First-principles data

compound, system, method, remark, bond length F-Zn (to the surface) [Å], height above the adsorbate-free surface's top heavy atom [Å]
bare a-InGaZnO4, "F atom (bonded to Zn of the surface) of intact adsorbed ClF3, surface coverage 0.86 nm⁻²", r2SCAN+rVV10, "one small patch, and a learned potential made the glass; partly dissociated, with a bond stretched by over 18%; at best metastable, as a reacted form is lower", 1.97, -0.1